Computed values

WC predicts that the (010) surface of La2NiTiO6 (P21/c) (8.3 Å film) has a magnetic moment per atom of 0.20 μB per atom.
optPBE-vdW gives Fe$_{4}$Ir$_{3}$Ni (#12) (remark: not the ground state) an electronic density of states near the Fermi level (within about 0.4 eV) of 1.265 states/eV per atom, a spin polarization ratio near the Fermi energy of 9.99 % and a largest on-site spin moment of 2.092 Bohr magnetons.
DFT-r2SCAN gives Sr$_{2}$ScO$_{3}$F (#129) a formation enthalpy of -3.57 eV/atom.
DFT-PBEsol gives a (11-20) slab of AuSn$_{2}$Sb (#166) (d$_{slab}$ = 6.3 Å) a work function of 4.32 eV.
rVV10 predicts that Hf4TeSe3H4I4 (R3m) has a B$_{0}$ of 40 GPa.
MS2 predicts that the neutral $\mathrm{Ta_{Ni}}$ defect in TaRhNi$_{4}$ (#216) (24-atom host supercell, chemical potentials taken from the elemental phases) (remark: doubtful: it includes the strain energy of another functional's geometry) has a defect formation energy of 0.25 eV.
BLYP gives the $\mathrm{Hf_{Cu}}$ defect in Cu$_{2}$Al$_{3}$ (#164) (1 of 12 replaced) (remark: doubtful: it includes the strain energy of another functional's geometry) a substitutional energy of 1.07 eV.
DFT-PBEsol gives the neutral $\mathrm{Zn_{Mg}}$ defect (site 1 of 2) in ordered Mg$_{0.25}$Cd$_{0.125}$Zn$_{0.625}$O (#156) (48-atom host supercell, chemical potentials taken from the elemental phases) a defect formation energy of 2.34 eV.
DFT-r2SCAN predicts that a (110) slab of TaWGe$_{2}$Si$_{2}$ (#123) (d$_{slab}$ = 6.9 Å) has a computed band gap of 0.00 eV.
DFT (LDA) predicts that Ga2S2Te (R-3m) has a computed band gap of 0.00 eV.
DFT-PBEsol gives the $\mathrm{S_{As}}$ defect (site 4 of 5) in ordered In$_{0.75}$Ga$_{0.25}$As (#38) (1 of 16 replaced) a substitutional energy of -0.18 eV.
PBEsol+DMFT predicts that CoSbO$_{4}$ (#15) has a largest persistent d-electron local moment in the paramagnet of 2.090 Bohr magnetons and a largest instantaneous d-shell magnetic moment of 2.248 Bohr magnetons.
HSEsol gives FrCoBr$_{3}$ (#194) a computed largest gap near E$_{F}$ of 2.520 eV, a computed HOMO-LUMO gap of 2.520 eV and a largest on-site spin moment of 2.642 Bohr magnetons.
DFT-HSE06 gives the neutral $\mathrm{V_{K}}$ defect in ordered Cs$_{0.5}$K$_{0.5}$O (#15) (calculated in a cell of 32 atoms) (remark: doubtful: the cell's symmetry or starting geometry may have kept it from a lower structure) a computed largest gap near E$_{F}$ of 2.368 eV, a computed HOMO-LUMO gap of 0.564 eV and a largest on-site spin moment of 0.210 Bohr magnetons.
DFT-HSE06 predicts that the neutral $\mathrm{Ar_{i}}$ defect in strontium digermanide (SrGe$_{2}$) (#62) (calculated in a cell of 24 atoms) has a computed HOMO-LUMO gap of 0.089 eV.
DFT-PBEsol gives the $\mathrm{Ta_{Ti}}$ defect in TiWCoPt (#47) (1 of 8 replaced) an electronic density of states near the Fermi level (within about 0.4 eV) of 0.851 states/eV per atom.
DFT (LDA) predicts that a (11-20) slab of Sc$_{4}$GaC$_{2}$Bi (#187) (d$_{slab}$ = 8.4 Å) has a work function of 3.18 eV.
HISS predicts that a (100)-oriented slab of Fr$_{2}$SnI$_{4}$ (thickness ≈ 9 Å, indices referred to the ordered cell) has an ionization potential of 5.12 eV.
HISS predicts that a (110) slab of NiCu$_{3}$ (#123) (d$_{slab}$ = 3.5 Å) (remark: doubtful: it includes the strain energy of another functional's geometry) has a specific surface energy of 1.24 J m⁻².
v2-sregTM predicts that a (001) slab of BaPd$_{4}$B (#62) (d$_{slab}$ = 6.0 Å) has an electronic density of states near the Fermi level (within about 0.2 eV) of 0.336 states/eV per atom.
rev-vdW-DF2 predicts that the $\mathrm{S_{At}}$ defect (site 3 of 3) in TaAt$_{4}$ (#12) (1 of 24 replaced) has a computed largest gap near E$_{F}$ of 0.221 eV and a computed HOMO-LUMO gap of 0.000 eV.
DFT-r2SCAN predicts that HfZr4Zn3 (P4/mmm) has a unit-cell edge length a of 3.281 Å and a c of 14.55 Å.
DFT-r2SCAN predicts that Pt$_{3}$Pd$_{3}$S$_{11}$Cl (#8) (close dopant pair) has a computed largest gap near E$_{F}$ of 0.546 eV and a computed HOMO-LUMO gap of 0.069 eV.
HSE06+D3(BJ) predicts that the $\mathrm{As_{S}}$ defect (site 1 of 4) in ordered HfSSe$_{0.75}$Te$_{0.25}$ (#156) (1 of 12 replaced) has a substitutional energy of 2.71 eV.
DFT-PBEsol predicts that the $\mathrm{O_{N}}$ defect in Hf$_{5}$Zr$_{2}$N$_{2}$ (#12) (1 of 8 replaced) has a substitutional energy of -1.63 eV.
DFT-PBEsol gives the $\mathrm{Au_{Ag}}$ defect (site 6 of 6) in Ag$_{2}$Cu (#156) (1 of 24 replaced) an electronic density of states near the Fermi level (within about 0.4 eV) of 0.272 states/eV per atom.
WC predicts that the $\mathrm{Se_{Sb}}$ defect in ordered AlP$_{0.5}$Sb$_{0.5}$ (#122) (1 of 10 replaced) has a computed largest gap near E$_{F}$ of 1.118 eV and a computed HOMO-LUMO gap of 0.000 eV.
MACE-MPA-0 (machine-learned potential) gives a (001) slab of K$_{2}$TeBr$_{4}$I$_{2}$ (#12) (d$_{slab}$ = 19.3 Å) a specific surface energy of 0.04 J m⁻².
PBE0 predicts that ordered Cs$_{1.5}$Rb$_{0.5}$LiSb (#6) has a computed band gap of 2.06 eV.
BEEF-vdW gives PdNi$_{4}$In (#216) (remark: doubtful: it includes the strain energy of another functional's geometry) a formation enthalpy of -0.06 eV/atom.
rev-vdW-DF2 gives RhAl$_{3}$S$_{6}$ (#148) an effective mass of electrons of 0.66 m_e.
PET-OMat-S (machine-learned potential) predicts that the $\mathrm{Ta_{Zr}}$ defect (site 1 of 2) in ScHfZr$_{6}$ (#187) (1 of 18 replaced) has a substitutional energy of 0.55 eV.